At the DFT-HSE06 level, a vacancy of P in zinc-blende InP (F-43m) (charge 0, spin 1/2, about D2d symmetry, nucleus: P with 4 In at 2.55 to 2.57 Å, 2.57 Å from the atom with the most spin, mean of 8 alike) (remark: this charge is never the stable one; a mean over unlike nuclei or directions; the isotropic part lacks core polarization) shows an isotropic hfcc a(³¹P) of 83.0 MHz and a ³¹P anisotropic hyperfine coupling constant b (A∥ = a + 2b) of 12.5 MHz.
At the PBEsol on HSE06 geometries level, O on P's site in zinc-blende GaP (F-43m) (charge 0, spin 1/2, about C3v symmetry, nucleus: P with 4 Ga at 2.36 to 2.38 Å, 8.03 Å from the atom with the most spin, mean of 6 alike) (remark: the isotropic part lacks core polarization; in a test radical the isotropic part was over 25% off the all-electron value) shows an isotropic hfcc a(³¹P) of 12.0 MHz and a ³¹P anisotropic hyperfine coupling constant b (A∥ = a + 2b) of 1.07 MHz.
According to PBEsol on HSE06 geometries, Mg on Si's site next to P on Si's site in α-quartz SiO2 (P3221) (charge 0, spin 1/2, about C1 symmetry, nucleus: P with 4 O at 1.48 to 1.55 Å, part of the defect, 4.16 Å from the atom with the most spin) (remark: HSE06, which gave the structure, may spread the hole too far; the isotropic part lacks core polarization; in a test radical the isotropic part was over 25% off the all-electron value) has an isotropic hfcc a(³¹P) of -0.41 MHz and a ³¹P anisotropic hyperfine coupling constant b (A∥ = a + 2b) of 0.32 MHz.
At the PBEsol on HSE06 geometries level, a P–P defect pair (P(Si)–P(Si)) in β-silicon nitride (charge +1, spin 1/2, about C1 symmetry, nucleus: P with 4 N at 1.58 to 1.67 Å, part of the defect, 3.11 Å from the atom with the most spin) (remark: this charge is never the stable one; the isotropic part lacks core polarization; in a test radical the isotropic part was over 25% off the all-electron value) shows an isotropic hfcc a(³¹P) of 129 MHz and a ³¹P anisotropic hyperfine coupling constant b (A∥ = a + 2b) of 16.5 MHz.